[r2SCAN meta-GGA] Sr11EuBi12Cu12S36 in Pm: shear modulus = 27 GPa, Young's modulus = 68 GPa
[r2SCAN meta-GGA] barium nickelate (BaNiO3) in P6_3/mmc: shear modulus = 78 GPa, Young's modulus = 195 GPa